DFT results

compound	symmetry	theory	result
BaSiB2O6	P2_1/c, #14	r²SCAN	crystal density 4.12 g/cm³; cohesive energy Ec 6.52 eV/atom
Li4SrN2	I4_1/amd, #141	r²SCAN	enthalpy of formation -0.53 eV/atom